Simulation summary

1. tetragonal Sr3Hf3HO8 in #79, two widely spaced dopants: PBEsol (remark: doubtful: the moment doesn't fit the electron count, so bands are partly filled on this k-mesh) total magnetization of the cell 1.137 μB, largest on-site spin moment 0.087 μB
2. rhombohedral Ca2Rh3Pt in #166, point defect Sr_Ca, 1-in-8 replacement: PBEsol substitutional energy 0.50 eV